First-principles data

According to r2SCAN, BeCdSn2P4 (space group I-4, no. 82) has a ρ_calc of 4.44 g/cm^3, an energy relative to the most stable decomposition products of 28 meV/atom and a cohesive energy of 3.33 eV/atom.

At the r2SCAN level, Rb2Se2O7 (space group C2/c, no. 15) shows a ρ_calc of 3.66 g/cm^3, an energy relative to the most stable decomposition products of -30 meV/atom and a cohesive energy of 3.61 eV/atom.